Simulation summary

With r2SCAN, we obtain for interstitial Ta in monoclinic HfO2 [P21/c] (net spin 0 μB at charge +1 and 1 μB at charge 0) (remark: from an extrapolated curve; such barriers missed their lab check, and real ones can be far lower) a classical barrier to electron trapping by the defect in charge state +1, from configuration-coordinate curves of 0.05 eV and a Marcus electron-capture barrier, q = +1 of 0.01 eV.